DFT results

Ir3Si in I4/mcm, bismuth-for-silicon substitution, 1-in-8 replacement | r2SCAN+rVV10 | substitution energy E_sub 4.18 eV
ScZrN in P3m1, phosphorus-for-nitrogen substitution, 1-in-9 replacement | HSE06 | substitution energy E_sub 1.51 eV
LaPS in Pnma, silicon-for-phosphorus substitution, 1-in-8 replacement | r²SCAN | substitution energy E_sub 1.23 eV
Ga6N3As2Sb in Cm, germanium-for-gallium substitution (site 4 of 6), 1-in-18 replacement | HSE06 (remark: doubtful: it includes the strain energy of another functional's geometry) | substitution energy E_sub 0.53 eV